- SiOCH model surface of methylated a-SiO<sub>2</sub> (2.8 Si-CH<sub>3</sub>/nm², 1.4 OH/nm²), reaction O-[C3H9Si]* + RuCpEt(CO)2 → O-Ru(C5H5)(CO)2* + [C3H9Si]Et (RuCpEt(CO)2 = dicarbonyl(cyclopentadienyl)(ethyl)ruthenium) at a full inhibitor layer of (dimethylamino)trimethylsilane (bound by SiMe3(NMe2) + H* → SiC3H9* + C2H7N; 0.7 per nm²), 1.45 nm² cell: r²SCAN+rVV10 (remark: a spectator ligand has slipped on or left its metal; one patch of a glass that a learned potential made; the slab may have a lower form) Si–C distance of the forming or breaking bond in the activated complex 2.45 Å, Ru–O distance of the forming or breaking bond in the activated complex 2.19 Å, Si–O distance of the forming or breaking bond in the activated complex 1.88 Å, Ru–C distance of the forming or breaking bond in the activated complex 2.26 Å
- bare cubic TaN(100), distorted, surface Ta atom (bonded to 5 N, and to O of the adsorbate; 0.6 Å below the adsorbate-free surface's top heavy atom) beside intact adsorbed EtOH, coverage 0.65 per nm²: r²SCAN on r²SCAN+rVV10 geometries (remark: the thin slab distorts; the surface is metastable, as it has a lower form) ground-state QTAIM charge of Ta 1.85 e, QTAIM charge of Ta in the presence of the core hole, including the hole's charge 1.35 e
- gaseous [SrEt2]2: PBE0-D3(BJ) closest Sr-C separation between the central atom and its ligands 2.546 Å, maximum Sr-C distance between the central atom and its ligands 2.779 Å, intrinsic atomic orbital charge on the central Sr 1.78 e, q(Sr) of the central atom from Bader analysis 1.53 e, r(M···M) between the two central atoms 3.160 Å
- an isolated pair of neutral Be and Cs atoms, lowest electronic state found, relative to the separate atoms: scalar-relativistic CCSD(T) (remark: not checked against measurements) E<sub>int</sub> at R = 0.9 Å 88.01 eV, E<sub>int</sub> at R = 1 Å 61.98 eV, E<sub>int</sub> at R = 1.1 Å 43.95 eV, E<sub>int</sub> at R = 1.2 Å 31.14 eV, E<sub>int</sub> at R = 1.3 Å 22.09 eV, E<sub>int</sub> at R = 1.4 Å 15.80 eV